DFT results

Compound	Symmetry	Case	Method	Lattice constant a [angstrom]	Lattice parameter c [angstrom]	Average nearest-neighbor distance at the 6-coordinate dopant site [angstrom]	Relative variation of the volume per atom [%]
Ba8RhAu4	R-3m	In_Au center (site 1 of 2), site fraction 1/8	r²SCAN	9.416	22.75	3.622	2.433